Computed values

rhombohedral lutetium yttrium oxide Lu3YO6 (R-3) by DFT-PBEsol → computed lowest direct bandgap 3.745 eV
cubic Li-Nb-Rh-In compound LiNbRhIn (F-43m), same cell size and shape as LiNbRhAl by hybrid DFT (HSE06) → computed lowest direct bandgap 1.519 eV, G_Hill 98.97 GPa, Hill Young's modulus EH 259.7 GPa, C11 318.2 GPa, C12 186.5 GPa, C44 130.1 GPa
orthorhombic titanium chloride TiCl2 (Fmm2), under biaxial strain of +0.5% in the (010) plane by rVV10 → computed lowest direct bandgap 0.885 eV
LuNbSe4 (C2/c), +1% biaxial strain in the (001) plane, other dimensions held by MGGAC → computed lowest direct bandgap 0.620 eV
cubic lithium gallium nitride Li3GaN2 (Ia-3), under biaxial strain of -2% in the (110) plane by DD-RSH-CAM+SOC → computed lowest direct bandgap 4.516 eV [experimental value: unstrained Li3GaN2 (Ia-3): optical gap = 4.15 eV (optical absorbance)]
trigonal Cd3Zn3SSe5 (P3m1) by HSE12s → computed lowest direct bandgap 1.763 eV
SnPt3S4Se4 (P3m1), at 1 GPa by HSE06+D3(BJ) → computed lowest direct bandgap 1.205 eV
MgSnSb2 (I-42d) by hybrid DFT (HSE06) → computed lowest direct bandgap 0.995 eV
Rb4ZrTiAs4 (I222), on the lattice of Rb4ZrTiSb4 by r2SCAN+SOC → computed lowest direct bandgap 0.814 eV
trigonal strontium copper zinc arsenide Sr3Cu2Zn2As4 (P-3m1), under biaxial strain of -1.2% in the (0001) plane by DFT (r2SCAN) (remark: doubtful: the gap is so narrow that the bands may be crossed or inverted) → computed lowest direct bandgap 0.149 eV
triclinic C5H5BrNO4Re (P-1) by CAM-B3LYP → computed lowest direct bandgap 7.303 eV
monoclinic In2Ag2STe3 (C2), 6 GPa by DFT (LDA) → computed lowest direct bandgap 0.438 eV
orthorhombic AlGa6Sb3As4 (Imm2) by PBEsol0 → computed lowest direct bandgap 1.368 eV
rhombohedral potassium sodium yttrium chloride KNa2YCl6 (R3), under biaxial strain of -1.5% in the (0001) plane by DFT-PBEsol → computed lowest direct bandgap 5.332 eV
monoclinic C6H3Cl3 (C2/c) by HSEsol → computed lowest direct bandgap 4.795 eV, mh* (harmonic average over directions) 2.051 m_e
triclinic C8H12O4 (P-1), 4 GPa by r2SCAN+D3(BJ) → computed lowest direct bandgap 3.573 eV